* Ru(C2H5)Cp(CO) adsorbed on Ru(0001): rev-vdW-DF2 (remark: this method missed its lab check; some starts fell apart, so it may be short-lived) ΔE_f [Ru(s), CH4(g), H2O(g), H2(g) reference] 7.08 eV
* CH3CH2CH2CH2 adsorbed on Al/Ir-terminated IrAl(110): rev-vdW-DF2 (remark: this method missed its lab check) formation energy with CH4(g) and H2(g) as reference states 2.03 eV
* Ta(C2H4)(CH3)3Cl(ads) on Al3Ta(110) with Al termination: rev-vdW-DF2 (remark: this method missed its lab check) ΔE_f [Ta(s), CH4(g), HCl(g), H2(g) reference] 2.41 eV
* MoF on F-precovered Mo(321) (5.4 F/nm²), 1.11 nm² cell: rev-vdW-DF2 (remark: this method missed its lab check on clean surfaces; the layer rearranges into a higher form than its reference, and a lower one may exist) formation energy, ΔE_form, using solid Mo, HF gas and H2 gas as references -0.49 eV, ΔE_ads relative to the clean surface (positive = weaker adsorption) 0.69 eV
* interstitial H near the interface of SiO2 on the polar faces of 4H-SiC, 1.2 Å into the amorphous SiO2 from interface 1, the Si face, (0001), of 4H-SiC against SiO2, bonded to 1 C at charge +2, bonded to 1 Si at charge -1, Fermi level at the VBM of 4H-SiC, against H2 molecules: HISS (remark: one site in one model; includes a wider rearrangement of the stack; not checked against measurements) defect formation energy in charge state +2 -2.63 eV, defect formation energy in charge state -1 2.55 eV
* RhCl2 adsorbed on Si-terminated MnP-type RhSi(011) (axes b < a < c): rev-vdW-DF2 (remark: this method missed its lab check; some starts fell apart, so it may be short-lived) formation energy, ΔE_form, using solid Rh, HCl gas and H2 gas as references -1.64 eV
* SiN(ads) on NiSi2(111) with Si termination: optB88-vdW//rev-vdW-DF2 (remark: the same calculation in rev-vdW-DF2 missed its lab check) reaction energy to form it from the gases NH3, SiH4 and H2 0.49 eV
* atomic Si adsorbed on Si-terminated CoSi2(111) precovered with 16.1 Si per nm², 1.49 nm² cell: rev-vdW-DF2 (remark: this method missed its lab check on clean surfaces) formation energy with SiH4(g) and H2(g) as reference states 0.26 eV
* CH3N(CH2)CH2CH2N(CH3)CH3 adsorbed on Co/Si-terminated CoSi(100): r2SCAN+rVV10//rev-vdW-DF2 (remark: the same calculation in rev-vdW-DF2 missed its lab check; the slab's lower magnetic state isn't used) reaction energy to form it from the gases CH4, NH3 and H2 4.72 eV
* CH2OH(ads) on Pt(111): rev-vdW-DF2 (remark: this method missed its lab check) reaction energy to form it from the gases CH4, H2O and H2 0.80 eV
* CHC adsorbed on Rh(111) precovered with 4.0 I per nm², 1.01 nm² cell: rev-vdW-DF2 (remark: this method missed its lab check on clean surfaces) formation energy with CH4(g) and H2(g) as reference states 3.11 eV, ΔE_ads relative to the clean surface (positive = weaker adsorption) 0.67 eV
* Hf(N(CH3)2)4(NH) adsorbed on Hf/N-terminated HfN(100): optB88-vdW//rev-vdW-DF2 (remark: the same calculation in rev-vdW-DF2 missed its lab check; the program warned about an electronic state) ΔE_f [Hf(s), CH4(g), NH3(g), H2(g) reference] -0.22 eV